Simulation summary

gaseous Ir(allyl)2, name: bis(allyl)iridium / binary-encounter-Bethe (BEB) theory on G0W0 levels//ωB97X-D3(BJ) (remark: not checked against measurements) / total electron-impact ionization cross section at 8 eV: 0.103 Å² / total electron-impact ionization cross section at 10 eV: 1.21 Å² / total electron-impact ionization cross section at 12 eV: 2.91 Å² / total electron-impact ionization cross section at 15 eV: 5.96 Å² / total electron-impact ionization cross section at 20 eV: 11.3 Å² / total electron-impact ionization cross section at 30 eV: 18.6 Å²
gaseous MnCp(CO)(SMe2), name: carbonyl(cyclopentadienyl)(dimethyl sulfide)manganese / binary-encounter-Bethe (BEB) theory on G0W0 levels//ωB97X-D3(BJ) (remark: not checked against measurements) / total electron-impact ionization cross section at 8 eV: 0.487 Å² / total electron-impact ionization cross section at 10 eV: 1.52 Å² / total electron-impact ionization cross section at 12 eV: 2.95 Å² / total electron-impact ionization cross section at 15 eV: 5.87 Å² / total electron-impact ionization cross section at 20 eV: 12.1 Å² / total electron-impact ionization cross section at 30 eV: 21.3 Å²
gaseous HfMe(OMe), name: methoxo(methyl)hafnium / binary-encounter-Bethe (BEB) theory on G0W0 levels//ωB97X-D3(BJ) (remark: not checked against measurements) / total electron-impact ionization cross section at 8 eV: 0.831 Å² / total electron-impact ionization cross section at 10 eV: 1.81 Å² / total electron-impact ionization cross section at 12 eV: 2.93 Å² / total electron-impact ionization cross section at 15 eV: 4.73 Å² / total electron-impact ionization cross section at 20 eV: 7.72 Å² / total electron-impact ionization cross section at 30 eV: 11.5 Å²
gaseous InH(NMe2), name: (dimethylamido)hydridoindium / binary-encounter-Bethe (BEB) theory on G0W0 levels//ωB97X-D3(BJ) (remark: not checked against measurements) / total electron-impact ionization cross section at 8 eV: 0.0369 Å² / total electron-impact ionization cross section at 10 eV: 0.725 Å² / total electron-impact ionization cross section at 12 eV: 1.52 Å² / total electron-impact ionization cross section at 15 eV: 3.01 Å² / total electron-impact ionization cross section at 20 eV: 5.96 Å² / total electron-impact ionization cross section at 30 eV: 10.0 Å²
gaseous BaO, name: barium monoxide / binary-encounter-Bethe (BEB) theory on Hartree-Fock orbitals with an ωB97M-V threshold (remark: not checked against measurements; too low, as an outer core shell is left out) / total electron-impact ionization cross section at 8 eV: 0.762 Å²
gaseous MnCp(CO)2(OH2), name: aquadicarbonyl(cyclopentadienyl)manganese / binary-encounter-Bethe (BEB) theory on Hartree-Fock orbitals with an ωB97M-V threshold (remark: not checked against measurements) / total electron-impact ionization cross section at 8 eV: 0.155 Å² / total electron-impact ionization cross section at 10 eV: 0.789 Å² / total electron-impact ionization cross section at 12 eV: 1.72 Å² / total electron-impact ionization cross section at 15 eV: 3.14 Å² / total electron-impact ionization cross section at 20 eV: 6.73 Å² / total electron-impact ionization cross section at 30 eV: 13.3 Å²
gaseous Ga(acac)2, name: bis(acetylacetonato)gallium / binary-encounter-Bethe (BEB) theory on G0W0 levels//ωB97X-D3(BJ) (remark: not checked against measurements) / total electron-impact ionization cross section at 8 eV: 0.677 Å² / total electron-impact ionization cross section at 10 eV: 1.33 Å² / total electron-impact ionization cross section at 12 eV: 2.45 Å² / total electron-impact ionization cross section at 15 eV: 5.41 Å² / total electron-impact ionization cross section at 20 eV: 12.4 Å² / total electron-impact ionization cross section at 30 eV: 23.0 Å²
gaseous CrCp(NH2), name: amido(cyclopentadienyl)chromium / binary-encounter-Bethe (BEB) theory on G0W0 levels//ωB97X-D3(BJ) (remark: not checked against measurements) / total electron-impact ionization cross section at 8 eV: 0.0648 Å² / total electron-impact ionization cross section at 10 eV: 0.736 Å² / total electron-impact ionization cross section at 12 eV: 1.91 Å² / total electron-impact ionization cross section at 15 eV: 4.06 Å² / total electron-impact ionization cross section at 20 eV: 8.04 Å² / total electron-impact ionization cross section at 30 eV: 13.7 Å²
gaseous Mo(NtBu)(NH2)2, name: diamido(tert-butylimido)molybdenum / binary-encounter-Bethe (BEB) theory on G0W0 levels//ωB97X-D3(BJ) (remark: not checked against measurements; a ground state's spin is unsure) / total electron-impact ionization cross section at 8 eV: 0.708 Å² / total electron-impact ionization cross section at 10 eV: 1.54 Å² / total electron-impact ionization cross section at 12 eV: 3.01 Å² / total electron-impact ionization cross section at 15 eV: 6.00 Å² / total electron-impact ionization cross section at 20 eV: 11.8 Å² / total electron-impact ionization cross section at 30 eV: 19.6 Å²
gaseous CH2NMe2, name: dimethylaminomethyl radical / binary-encounter-Bethe (BEB) theory on G0W0 levels//ωB97X-D3(BJ) (remark: not checked against measurements) / total electron-impact ionization cross section at 8 eV: 0.255 Å² / total electron-impact ionization cross section at 10 eV: 0.573 Å² / total electron-impact ionization cross section at 12 eV: 0.990 Å² / total electron-impact ionization cross section at 15 eV: 1.88 Å² / total electron-impact ionization cross section at 20 eV: 4.24 Å² / total electron-impact ionization cross section at 30 eV: 7.88 Å²
gaseous MnCp(CO)(NH3), name: ammine(carbonyl)(cyclopentadienyl)manganese / binary-encounter-Bethe (BEB) theory on G0W0 levels//ωB97X-D3(BJ) (remark: not checked against measurements; a ground state's spin is unsure) / total electron-impact ionization cross section at 8 eV: 0.549 Å² / total electron-impact ionization cross section at 10 eV: 1.63 Å² / total electron-impact ionization cross section at 12 eV: 2.81 Å² / total electron-impact ionization cross section at 15 eV: 5.23 Å² / total electron-impact ionization cross section at 20 eV: 9.87 Å² / total electron-impact ionization cross section at 30 eV: 16.8 Å²
gaseous Ni(C2Me2)(CO)2, name: (2-butyne)dicarbonylnickel / binary-encounter-Bethe (BEB) theory on Hartree-Fock orbitals with an ωB97M-V threshold (remark: not checked against measurements; its ionization threshold is unsure) / total electron-impact ionization cross section at 8 eV: 0.0192 Å² / total electron-impact ionization cross section at 12 eV: 1.03 Å²
gaseous Y(NH2)(NEtMe)2, name: amidobis(ethylmethylamido)yttrium / binary-encounter-Bethe (BEB) theory on G0W0 levels//ωB97X-D3(BJ) (remark: not checked against measurements) / total electron-impact ionization cross section at 8 eV: 0.133 Å² / total electron-impact ionization cross section at 10 eV: 1.25 Å² / total electron-impact ionization cross section at 12 eV: 2.82 Å² / total electron-impact ionization cross section at 15 eV: 6.28 Å² / total electron-impact ionization cross section at 20 eV: 13.3 Å² / total electron-impact ionization cross section at 30 eV: 22.9 Å²
gaseous ZrI, name: zirconium monoiodide / binary-encounter-Bethe (BEB) theory on Hartree-Fock orbitals with an ωB97M-V threshold (remark: not checked against measurements; a ground state's spin is unsure) / total electron-impact ionization cross section at 8 eV: 0.910 Å² / total electron-impact ionization cross section at 10 eV: 2.22 Å² / total electron-impact ionization cross section at 12 eV: 4.17 Å² / total electron-impact ionization cross section at 15 eV: 6.76 Å² / total electron-impact ionization cross section at 20 eV: 9.58 Å²
gaseous ZrH, name: zirconium monohydride / binary-encounter-Bethe (BEB) theory on G0W0 levels//ωB97X-D3(BJ) (remark: not checked against measurements; a ground state's spin is unsure) / total electron-impact ionization cross section at 8 eV: 0.819 Å² / total electron-impact ionization cross section at 10 eV: 2.06 Å² / total electron-impact ionization cross section at 12 eV: 3.40 Å² / total electron-impact ionization cross section at 15 eV: 4.95 Å² / total electron-impact ionization cross section at 20 eV: 6.56 Å² / total electron-impact ionization cross section at 30 eV: 7.87 Å²
gaseous InCpMe, name: (cyclopentadienyl)(methyl)indium / binary-encounter-Bethe (BEB) theory on G0W0 levels//ωB97X-D3(BJ) (remark: not checked against measurements) / total electron-impact ionization cross section at 8 eV: 0.234 Å² / total electron-impact ionization cross section at 10 eV: 1.19 Å² / total electron-impact ionization cross section at 12 eV: 2.49 Å² / total electron-impact ionization cross section at 15 eV: 4.89 Å² / total electron-impact ionization cross section at 20 eV: 9.23 Å² / total electron-impact ionization cross section at 30 eV: 15.3 Å²